{"formula": "HfO2", "sg": "Pca2_1", "case": "Ti_Hf defect, charge -2, spin 1, about C1 symmetry, nucleus: O with 2 Hf at 2.03 to 2.04 Å and 1 Ti at 2.15 Å, 2.15 Å from the atom with the most spin", "xc": "PBEsol on HSE06 geometries", "remark": "the electron may be partly the host's own", "isotropic ¹⁷O HFCC [MHz]": 3.97, "¹⁷O anisotropic hfi parameter (A∥ − a)/2 [MHz]": 0.38, "Voronoi spin population of the atom [electrons]": 0.032}